First-principles data

Crystal & Symmetry & Theory & Result \\
\hline
Ge2OF4 & Cc & hybrid DFT (HSE06) & computed least direct gap 5.37 eV; computed band gap with spin-orbit coupling 5.15 eV \\
C10H12Br2CuN4O2 & P-1 & hybrid DFT (HSE06) & computed least direct gap 2.70 eV \\
hafnium(II) chloride & P2_1/m & hybrid DFT (HSE06) & computed least direct gap 1.32 eV; computed band gap with spin-orbit coupling 1.32 eV; computed least direct gap with spin-orbit coupling 1.32 eV \\
UCa2Rb3Se6 & C2/m & hybrid DFT (HSE06) & computed least direct gap 2.45 eV \\
NiFr2F5 & P4/mmm & r2SCAN+U & computed least direct gap 1.86 eV; computed band gap with spin-orbit coupling 1.86 eV \\
Au3LaF12 & R-3c & hybrid DFT (HSE06) & computed least direct gap 4.52 eV; computed band gap with spin-orbit coupling 4.39 eV; computed least direct gap with spin-orbit coupling 4.39 eV \\
HgBiSbS4 & C2/m & r2SCAN+rVV10 & computed least direct gap 1.24 eV; computed band gap with spin-orbit coupling 1.04 eV \\
NpTl2LiSe4 & P2/m & hybrid DFT (HSE06) & computed least direct gap 0.47 eV \\
Cd2Ba3Li2As4 & P-3m1 & hybrid DFT (HSE06) & computed least direct gap 1.03 eV; computed band gap with spin-orbit coupling 0.91 eV \\
Sn2Mg3O7 & Cmc2_1 & hybrid DFT (HSE06) & computed least direct gap 4.31 eV; computed band gap with spin-orbit coupling 4.24 eV; computed least direct gap with spin-orbit coupling 4.31 eV \\
Ac3NpO7 & Cmcm & hybrid DFT (HSE06) & computed least direct gap 3.11 eV \\
MoV3O6 & R3 & GW (G0W0@HSE06) & computed least direct gap 2.12 eV; computed band gap with spin-orbit coupling 2.04 eV; quasiparticle weight at valence top 0.75; quasiparticle weight at conduction bottom 0.73 \\
C13H18BrNO2 & P-1 & hybrid DFT (HSE06) & computed least direct gap 3.96 eV; computed band gap with spin-orbit coupling 3.82 eV \\
CuPO3F·2H2O & P2_1/c & r2SCAN+U+rVV10 & computed least direct gap 2.68 eV \\
PuSeBr & Pmmn & hybrid DFT (HSE06) & computed least direct gap 2.58 eV \\
KYbBr3 & Cm & hybrid DFT (HSE06) & computed least direct gap 2.53 eV; computed band gap with spin-orbit coupling 1.91 eV; computed least direct gap with spin-orbit coupling 1.91 eV \\
LiFeAsO7C & P1 & hybrid DFT (HSE06) & computed least direct gap 1.47 eV \\
ZrAg2F6 & P2_1/c & DFT (r2SCAN) & computed least direct gap 3.00 eV \\
MnRb2Cl5 & I4mm & hybrid DFT (HSE06) & computed least direct gap 2.21 eV \\
TiAcCsS4 & P2_1/m & hybrid DFT (HSE06) & computed least direct gap 3.36 eV; computed band gap with spin-orbit coupling 3.31 eV; computed least direct gap with spin-orbit coupling 3.36 eV \\
K6NbAs3O & P213 & hybrid DFT (HSE06) & computed least direct gap 1.80 eV; computed band gap with spin-orbit coupling 1.73 eV \\
KInP2S7 & C2 & hybrid DFT (HSE06) & computed least direct gap 3.21 eV; computed band gap with spin-orbit coupling 3.16 eV \\
CuRb2GeCl5 & Cmc2_1 & hybrid DFT (HSE06) & computed least direct gap 2.86 eV; computed band gap with spin-orbit coupling 2.77 eV \\
V4Ag3O12 & P1 & DFT (r2SCAN) & computed least direct gap 0.17 eV \\